First-principles data

Within LAK on r2SCAN geometries, an In atom (bonded to 5 O and 1 H; to 6 O without the defect; 1.99 Å from the defect) at an O vacancy holding two H (charge 0; as two H on metals; the missing O was bonded to 1 In and 3 Zn; nearest metals Zn at 1.9 Å, Zn at 2.1 Å, Zn at 2.2 Å, In at 2.3 Å and Zn at 3.0 Å) in amorphous In-Zn oxide (In:Zn = 1:3) (remark: such values missed their lab check, which had only other elements; a learned potential made the glass) is found to have a ¹¹⁵In quadrupolar coupling constant C_Q of -149 MHz.
An In atom (bonded to 5 O at 2.03 to 2.29 Å) in amorphous InGaZnO4 of low density (5.24 g/cm³) (defect-free, quenched sample 7) was studied in r2SCAN (remark: such values missed their lab check, which had only other elements; a learned potential made the glass), where its ¹¹⁵In quadrupolar coupling constant C_Q equals -132 MHz and its quadrupolar asymmetry parameter ηQ equals 0.38.
Within ωB97M-V without VV10//ωB97X-D3(BJ), gaseous AlClI (name: chloroiodoaluminium) is found to have a permanent electric dipole moment of 1.48 D.
Within transition-state theory on ωB97M-V//r2SCAN+rVV10, the reaction OH* + AcOH → OAc* + H2O (AcOH = acetic acid) on model SiOCH: methylated a-SiO2, 2.8 Si-CH3 nm⁻², 1.4 OH nm⁻² (surface cell area 1.45 nm², p = 10 Pa) (remark: r2SCAN+rVV10 missed its lab check on sticking probabilities; a lower, reacted state exists; one patch of a glass that a learned potential made; the slab may have a lower form) is found to have a common logarithm of the net per-site reaction rate in s⁻¹ at 150 °C, competition from other reactions ignored of -2.2, a common logarithm of the net per-site reaction rate in s⁻¹ at 250 °C, competition from other reactions ignored of -2.0, a common logarithm of the net per-site reaction rate in s⁻¹ at 350 °C, competition from other reactions ignored of -1.9 and a common logarithm of the net per-site reaction rate in s⁻¹ at 450 °C, competition from other reactions ignored of -1.8.
Within LC-ωPBE-D3(BJ)/SMD//B3LYP-D4, the aqueous oxidation of the Ge-Si bond of GeH2(SiH3)-SiH3 (a cluster model of SiGe) by peracetic acid with HF (3 extra waters included explicitly, relative to the preassociated etchant at 1 M, single-step oxidation path) (remark: this method missed its lab check) is found to have a relative Gibbs energy of the pre-reactive complex (25 °C, separated reactants as zero) of 17.6 kJ/mol, a Gibbs energy of the transition state relative to the separated reactants (Ge-O forms, Si-O forms, Ge-Si breaks, O-O breaks and 2 H transfers, 25 °C) of 128.9 kJ/mol and a G(product complex) − G(separated reactants) at 25 °C of -401.9 kJ/mol.
Within r2SCAN, an O atom (bonded to 4 In; 2.63 Å from the defect) at an O vacancy (charge 0; the missing O was bonded to 3 In; nearest metals In at 1.7 Å, In at 1.9 Å, In at 2.3 Å, In at 3.1 Å and Ga at 3.3 Å) in amorphous In-Ga-Zn oxide (In:Ga:Zn = 2:1:1) (remark: not checked against measurements; a learned potential made the glass; with the core hole its sign may differ) is found to have an initial-state O 1s core-level shift (CLS) from the mean O binding energy in the defect-free film of 0.57 eV and an initial-state chemical shift of the O 1s XPS binding energy from the same atom's defect-free value of 0.27 eV.
Within optB88-vdW//rev-vdW-DF2, the reaction 6 RuSi(s) + Ru3(CO)12(g) → 6 SiO2(s) + 9 Ru(s) + 12 C(s) (remark: this method missed its lab check, putting depositions too far uphill) is found to have a reaction energy (electronic) of -29.48 eV, a Gibbs free energy of reaction at 200 °C and 1 bar partial pressure of each gas of -25.96 eV, a Gibbs free energy of reaction at 300 °C and 1 bar partial pressure of each gas of -25.29 eV and a Gibbs free energy of reaction at 400 °C and 1 bar partial pressure of each gas of -24.59 eV.
Within optB88-vdW//r2SCAN+rVV10, the reaction N-H* + HfCp(NMe2)3 → N-Hf(C5H5)(NMe2)2* + HNMe2 (HfCp(NMe2)3 = (cyclopentadienyl)tris(dimethylamido)hafnium) at a full inhibitor layer of pivalic acid (bound by tBuCOOH + NH2* → C5H9O2* + NH3; 3.4 per nm²) on a-Si3N4 surface bearing 4.3 NH2 groups and 4.3 NH groups per nm² (cell footprint 1.16 nm²) (remark: not checked against measurements; from a constrained structure, not a true saddle; its edge-sharing tetrahedra may be unusually reactive; one patch of a glass that a learned potential made; the slab has a lower form) is found to have a transition-state energy relative to the separated reactants of 9.59 eV, an activation barrier relative to the adsorbed state of 10.58 eV and a shift of the transition-state energy by the inhibitor, inhibited less uninhibited surface, each at its best site of 10.20 eV.
Within HSE06 on r2SCAN+rVV10 geometries, layered Sr-doped Pca2₁ ZrO2, Sr on 6.25% of cation sites filling adjacent cation planes ⊥ b in turn, with compensating vacancies on 3.12% of O sites (relaxed lattice, Zr30Sr2O62 simulation cell) (remark: not checked against measurements) is found to have a calculated band gap (counting any defect levels) of 5.0 eV.
Within ωB97M-V//ωB97X-D3(BJ), gaseous HfF3(NHMe2) (name: (dimethylamine)trifluorohafnium) (remark: not checked against measurements) is found to have an adiabatic electron affinity of 0.52 eV.
Within rev-vdW-DF2, Cl_ad on free-standing ML MoSi2N4 (remark: not checked against measurements) is found to have a binding energy of the free neutral atom to the sheet (positive if bound) of 1.58 eV.
the antipolar Pbca phase of ZrO2 with 37.5% Ti substitution on the cation sublattice (cell and ions relaxed to zero stress, single Zr20Ti12O64 SQS cell) was studied in r2SCAN+rVV10, where its cell volume per cation equals 31.41 Å3.
Within HSE06 on r2SCAN+rVV10 geometries, the antipolar Pbca phase of Hf0.5Zr0.5O2 with Y substituted on 12.5% of the cation sites and 3.12% of the O sites vacant for charge compensation (cell and ions relaxed to zero stress, single Hf14Zr14Y4O62 SQS cell) (remark: not checked against measurements) is found to have a relative energy with respect to the ferroelectric Pca2_1 phase of 0.8 meV per formula unit.
Within transition-state theory on optB88-vdW//r2SCAN+rVV10 (no better than guessing on published processes), the initial uptake of Mo(CO)6 after the inhibitor (dimethylamino)trimethylsilane (100 Pa; a layer with a one-molecule gap in each cell wherever it stays) on bare W(110) versus amorphous Si3N4 with 4.3 NH2 and 4.3 NH per nm² (at 10 Pa precursor) (remark: r2SCAN+rVV10 missed its lab check on sticking probabilities; first steps on ideal surfaces, not a film's selectivity; one patch of a glass that a learned potential made; the slab has a lower form; this approach missed its lab check on selectivity; uptake on W(110) may be too high) is found to have a log10 of the ratio of the uptake rate on W(110) to that on Si3N4 at 150 °C of 10.4, a log10 of the ratio of the uptake rate on W(110) to that on Si3N4 at 250 °C of 9.2 and a log10 of the ratio of the uptake rate on W(110) to that on Si3N4 at 350 °C of 8.4.
[Co(C4H13N3)(H2O)3]2+ in water (octahedral, quartet, ligand bound by 3 amine N; ligand, in any protonation state: diethylenetriamine) was studied in B3LYP-D4/C-PCM with no outer waters, where its largest harmonic wavenumber equals 3835 cm-1.
Hf-substituted rutile TiO2 (1 Hf_Ti per 8-f.u. cell) (fully strained epitaxial (101) film on SnO2, P1 phase, ideal rutile axes) was studied in r2SCAN+rVV10 (remark: not checked against measurements; for one orientation of the dopants), where its lattice parameter along the a axis equals 4.749 Å, its b equals 4.747 Å, its unit-cell dimension c equals 2.969 Å, its volume per f.u. equals 33.42 Å3 and its maximum deviation of the cell angles from 90° equals 2.9 °.
Ag in the Σ = 5 (310) symmetric tilt boundary of fcc Cu, tilt axis [001] (on Cu sites, solute coverage 4.95 atoms/nm²) was studied in r2SCAN, where its minimum Ag-Cu internuclear distance equals 2.64 Å, its q_Bader(Ag solute) equals -0.03 e and its grain boundary expansion relative to the clean boundary, measured along the boundary normal equals 0.15 Å.
a shorted capacitor of tetragonal (P4mm) BaTiO3 (001) between Ir(001) electrodes (17 cation planes thick, ending in TiO2, fcc Ir strained to fit the film, abrupt single-domain model) was studied in LDA on r2SCAN+rVV10 geometries (remark: not checked against measurements; carriers spilled into the film in r2SCAN+rVV10, so barriers and fields reflect a pinned band edge, not the interface), where its internal electric field along the film normal (positive along the polarization) equals -1.8 MV/cm.
Within RPBE//r2SCAN+rVV10, the reaction toluidine → C7H8N* + H* (by N-H scission; toluidine = p-toluidine) on bare Ru(0001) (1.01 nm² cell) (remark: r2SCAN+rVV10 missed its lab check on barriers) is found to have an activation barrier relative to the adsorbed state of 0.91 eV and a transition-state energy relative to the separated reactants of 0.15 eV.
Within r2SCAN, an additional iridium atom in the amorphous W4N matrix (initial guess: largest voids, structure relaxed, mean across sites) (remark: a learned potential made the glass) is found to have a Bader charge of Ir at the transition state of the easiest hop of -1.13 e, a volume enclosed by the zero-flux surfaces around Ir at the lowest-barrier hop's saddle point of 18.9 Å3, a magnetic moment of Ir at the saddle point of the lowest-barrier hop of 0.0 μB and an Ir nearest-neighbor distance in the transition state of the easiest hop of 2.31 Å.
Within r2SCAN, a (310)-oriented Ir surface in Fm-3m, no. 225 (15.8 Å slab model cut between planes separated by 0.61 Å, atomic positions optimized in a (1×1) cell) is found to have a work function φ of 5.2 eV. As measured, Ir (phase not stated) has a work function of 5.4 eV (zero-temperature intercept of linear fit in T).
Within scalar-relativistic r2SCAN, a system of two uncharged Co atoms in free space (lowest potential curve found, separated-atom asymptote set to zero) (remark: not checked against measurements) is found to have a potential energy of interaction with the atoms 0.6 Å apart of 588.5 eV and a potential energy of interaction with the atoms 0.7 Å apart of 322.1 eV.
Within r2SCAN-D4/SMD//B3LYP-D4, aqueous-phase Si–N bond scission by HF + H3O⁺ in the SiCN model cluster Si(CH3)2(NH2)-NHSiH3 (1 M pre-complexed etchant, +3 explicit H2O, associative route) (remark: this method missed its lab check; the change with temperature is unreliable; ωB97M-V's Si-N barriers are far below those from measured etch rates) is found to have a log10(k_Eyring/s⁻¹) per bond at 80 °C with 1 mol/L pre-associated etchant of 9.1.
Within PW6B95-D3(BJ)//ωB97X-D3(BJ), the gas-phase reaction HF + SiH(OSiH3)3 → H2 + SiF(OSiH3)3 (second reactant: a molecular model of a hydride; surface modeled: silica) (remark: not checked against measurements) is found to have an activation enthalpy at 298 K relative to the separated reactants on the singlet surface of 109.6 kJ/mol.
Within rev-vdW-DF2, the splitting of adsorbed CH2NH2 into adsorbed CHNH2 and one hydrogen adatom on the nitrogen-terminated (10-11) plane of epsilon-phase TaN (remark: not checked against measurements) is found to have a ΔrE for separately adsorbed species of -0.55 eV.
Within HSE06 on r2SCAN geometries, an O atom (neighbours Ga at 1.87 Å (which has 4 O), In at 2.10 Å (3 O), In at 2.22 Å (6 O), In at 2.56 Å (6 O); 4.02 Å from the defect) at an O vacancy holding one H (charge 0; as H on metal; the missing O was bonded to 2 In and 2 Ga; nearest metals Ga at 1.9 Å, Ga at 2.1 Å, In at 2.2 Å, In at 2.6 Å and Ga at 3.4 Å) in amorphous indium gallium oxide with an atomic In:Ga ratio of 2:1 (remark: not checked against measurements; a learned potential made the glass; it may ionize in a larger cell; this form is never the stable one in HSE06) is found to have a Fermi contact coupling A_iso of ¹⁷O of -45.6 MHz, a principal ¹⁷O hyperfine coupling constant of smallest magnitude of -36.3 MHz, a ¹⁷O hyperfine coupling Ayy (intermediate-magnitude principal value) of -36.5 MHz and a ¹⁷O hyperfine tensor eigenvalue of greatest magnitude of -64.0 MHz.
Within HSE06, interstitial C near the interface of SiO2 on the polar faces of 4H-SiC (2.2 Å into the amorphous SiO2 from interface 2, the C face, (000-1), of 4H-SiC against SiO2, bonded to 2 O + 1 Si at charge +2, bonded to 1 O + 2 Si at charge -2) (remark: one site in one model; one charge is only metastable; this method missed its lab check) is found to have an E_vert(-2 → -1) − EV in 4H-SiC of 3.24 eV, an E_rel (q: -2 → -1, after the vertical transition) of 0.91 eV and a mass-weighted displacement ΔQ between charge states -1 and -2 of 2.2 amu^½ Å.
Within HSE06 (relaxed in HSE06), a molecule of O2 occupying an interstice in an amorphous oxide of Ga and Zn in the atomic ratio 1:2 (void-adjacent site whose q = 0 configuration is triplet O2 with neither O metal-bound) (remark: a learned potential made the glass; not checked against measurements, and a related check on crystals missed; one site in one model; includes a lasting rearrangement of the glass) is found to have a U_eff of -0.26 eV.
Within PBEsol (partly with r2SCAN force constants) + T-matrix and Boltzmann transport, H at an interstitial site (H_i) in bixbyite In2O3 (defect charge +1, concentration 1e20 cm⁻³, carrier-phonon scattering not included) (remark: the same calculation in r2SCAN missed its lab check on dopants that give free carriers; the defect's scattering is probably a little low) is found to have a kL (T = 300 K, boundary scattering length 20 nm) of 3.47 W m⁻¹ K⁻¹, a kL (T = 300 K, boundary scattering length 100 nm) of 5.77 W m⁻¹ K⁻¹ and a kL (T = 300 K, boundary scattering length 1000 nm) of 9.70 W m⁻¹ K⁻¹.
PCl3 adsorbed on unpassivated, adsorbate-free p(2x2) Ge(100) with asymmetric surface dimers (surface cell area 1.28 nm², p = 10 Pa) was studied in transition-state theory on HSE06-D3(BJ)//r2SCAN+rVV10 (remark: not checked against measurements), where its log10 θeq of the intact molecule at 250 °C, neglecting reactions equals -2.9.
Within rev-vdW-DF2//r2SCAN+rVV10, trimethylgallium adsorbed on amorphous Al2O3 with 7.2 OH per nm² (1.11 nm² cell) (remark: not checked against measurements; includes a surface proton's move; one patch of a glass that a learned potential made; the slab has a lower form) is found to have a molecular E_ads, negative for exothermic adsorption of -1.08 eV.
Within ωB97X-D3(BJ), gaseous SnH2(OH)2⁺ (doublet, cation of: dihydridodihydroxotin) is found to have a centre-to-ligand Sn–H distance of 1.669 Å, a centre-to-ligand Sn–O distance of 2.024 Å, a H–Sn–H interatomic angle of 133 °, a smallest H–Sn–O bond angle of 106 °, a maximum bond angle θ(H-Sn-O) of 113 ° and an O–Sn–O interatomic angle of 67 °.